Simulation summary

hafnon (HfSiO4), phosphorus-on-silicon substitution (P_Si), charge -1, atom: Si with 4 O at 1.67 to 1.71 Å and 1 P at 2.31 Å, 2.3 Å from the defect by HSE06 ΔSCF on r²SCAN geometries (remark: such values missed their lab check; the frozen core may make Si's shifts 10 to 20% too large) -> Si 2p core-level shift relative to the perfect crystal -0.59 eV
SiO2 on a 4H-SiC(11-20) substrate, Si atom (bonded to 3 C at 1.86 to 1.97 Å; 1.8 Å from the defect's centre; 7.1 Å into the 4H-SiC from the interface) at a C vacancy (charge 0; 6.9 Å into the 4H-SiC from the interface) in a stack by HSE06 ΔSCF (remark: atoms' shifts narrowly missed their lab check; one small model of the interface; the frozen core made Si's shifts 12% too large in test molecules) -> Si 2p BE shift vs. the same atom without the defect -0.36 eV
Si(001) with an overlayer of SiO2, Si atom (bonded to 1 S at 2.18 Å and 3 Si at 2.33 to 2.41 Å; bonded to the added S; 0.8 Å into the Si from the interface) at a Si dangling bond (backed by three Si, a model of the Pb1 centre) with added S (charge +1; at the interface) in a stack by PBEsol ΔSCF on HSE06 geometries (remark: atoms' shifts narrowly missed their lab check; one small model of the interface; the frozen core made Si's shifts 12% too large in test molecules) -> Si 2p BE shift (zero at the mean line inside defect-free Si) 0.72 eV, initial-state (IS) core-level shift ΔEIS of Si 2p, with the mean binding energy inside the defect-free silicon taken as zero 0.62 eV, contribution of final-state effects to ΔEB(Si 2p), measured from the mean EB inside the Si without the defect 0.10 eV